DFT results

formula, space group, case, theory, remark, result
GaSb, "I-4m2, #119", -2.25% strain applied along the [110] axis, RPBE, -, softest optical mode frequency at q = 0 (negative if unstable) 46.52 1/cm
TiVO4, P21/c, +0.5% biaxial strain in the (001) plane, MACE-MPA-0 (machine-learned potential), -, energy relative to the unstrained structure 0.500 meV/atom; direction-averaged in-plane stress σip (positive for tension) 1.504 GPa
Nb3Si, I-4, -0.75% biaxial strain in the (001) plane, PBE, -, electronic density of states near the Fermi level (within about 0.4 eV) 0.815 states/eV per atom; energy relative to the unstrained structure 2.030 meV/atom; direction-averaged in-plane stress σip (positive for tension) -2.183 GPa
InCrLa4, "F-43m, #216", -, PBE, -, formation energy -0.02 eV per atom
GeSi3C3Sn, "Cm, #8", +2.25% biaxial strain parallel to (001), r2SCAN, -, computed band-gap energy 0.00 eV
Pt6TeSe5, "R32, #155", -, PBEsol, -, computed band-gap energy 0.00 eV
AlF3, Pm-3m, +0.75% biaxial strain in the (111) plane, PBEsol, -, energy relative to the unstrained structure 0.606 meV/atom; direction-averaged in-plane stress σip (positive for tension) 1.536 GPa
BAlPSb, "P3m1, #156", -, MACE-MPA-0 (machine-learned potential), -, C44 30.72 GPa; Poisson's ratio from the Hill-averaged bulk and shear moduli 0.295; HV (empirical estimate) 6.197 GPa; polycrystalline longitudinal sound velocity 6.002 km/s; polycrystalline shear wave velocity 3.237 km/s; Debye temperature (elastic) 395.0 K
CrTiSe3, "R3c, #161", -, LDA, -, electronic density of states near the Fermi level (within about 0.2 eV) 0.634 states/eV per atom; spin polarization near the Fermi level -34.13 %; maximum site-projected spin moment 2.410 μB
Al2Sc3N5, "R-3m, #166", +0.8% biaxial strain parallel to (0001), PET-OMat-S+D3(BJ) (machine-learned potential), -, energy relative to the unstrained structure 2.104 meV/atom; direction-averaged in-plane stress σip (positive for tension) 4.143 GPa
AlGa, "Pm-3m, #221", -, PBE, -, formation energy 0.08 eV per atom
Sn2Pd4Au3, "P-3m1, #164", at the lattice parameters of Au3In4Sn2, PBEsol, -, average nearest-neighbor distance 2.696 Å; average first-shell bond length around the Pd site 2.963 Å
NaInBr4, P3m1, -, PBE+D3(BJ), without LO-TO splitting, highest-frequency Γ mode without LO–TO splitting 179 1/cm
Hf3Si3N8, "R3, #146", -, TPSS, -, atomic volume 11.7 Å³/atom
YRe2SiC, Cmcm, -, PBE, -, electronic density of states near the Fermi level (within about 0.2 eV) 0.428 states/eV per atom
AlSc3N4, "R-3m, #166", -, optB86b-vdW, -, computed band-gap energy 0.21 eV
SnGe3Si2N8, "Pm, #6", -0.5% strain applied along the [100] axis, PBEsol, -, me* 0.31 m_e
Si7C4Ge3, "Imm2, #44", -3% biaxial strain parallel to (001), PBEsol, -, unit-cell parameter a 3.191 Å; cell parameter along the b axis 23.25 Å; lattice constant c 5.106 Å; density 4.056 g/cm³; average nearest-neighbor distance 1.993 Å; shortest Ge–X distance (X in the first shell) 2.288 Å
zinc-blende GaN, F-43m, "+3% biaxial strain in the (001) plane, other dimensions held", GFN1-xTB (tight binding), -, energy relative to the unstrained structure 14.86 meV/atom; direction-averaged in-plane stress σip (positive for tension) 5.743 GPa
Ga2InScO6, "P-3m1, #164", +1% biaxial strain parallel to (0001), HSE06, -, computed band-gap energy 3.70 eV
Ga3In4BN8, "Pm, #6", -, PET-OMat-S (machine-learned potential), -, formation energy -0.13 eV per atom
Mg3Hf2O7, Cmc21, -, MACE-MPA-0 (machine-learned potential), -, atomic volume 11.6 Å³/atom
GdTiO2S, P4/mmm, -, PBE, doubtful, electronic density of states near the Fermi level (within about 0.2 eV) 0.868 states/eV per atom; spin polarization near the Fermi level -66.35 %
SnGeSi8C10, "Pm, #6", -, GFN1-xTB (tight binding), doubtful, me* 0.48 m_e